First-principles data

| crystal | space group | system | theory | remark | energy of substitution [eV] |
|---|---|---|---|---|---|
| In₃La₉O₂ | P3̄m1, #164 | point defect Sn_In (site 2 of 2), 1 of 6 replaced | MS-PBEl | doubtful: it includes the strain energy of another functional's geometry | -0.54 |
| W₃O₈ | P2/c, #13 | point defect Mo_W (site 1 of 2), 1 of 12 replaced | vdW-DF-cx | doubtful: it includes the strain energy of another functional's geometry | 0.27 |
| chromium antimony triselenide | Pnma, #62 | point defect Hg_Sb, 1 of 8 replaced | r²SCAN+rVV10 | - | 1.31 |
| Al₃Cu₃Ti₂ | Pmmm, #47 | point defect Sn_Al (site 2 of 3), 1 of 12 replaced | HSE | doubtful: it includes the strain energy of another functional's geometry | -0.14 |
| Rb2Ag2ZrS2Se2 | C2 | Ta substituting for Zr, 1 in 4 | GGA-PBEsol | - | 2.51 |
| MgPdNiO4 | Imma | Pt substituting for Pd, 1 in 4 | LDA | doubtful: it includes the strain energy of another functional's geometry | -0.16 |
| MoZr₃HfC₅ | R3m, #160 | point defect O_C (site 3 of 5), 1 of 15 replaced | BEEF-vdW | doubtful: it includes the strain energy of another functional's geometry | -4.20 |
| PoSbI | C2/m, #12 | point defect Si_Sb, 1 of 12 replaced | r²SCAN+D3(BJ) | - | 1.32 |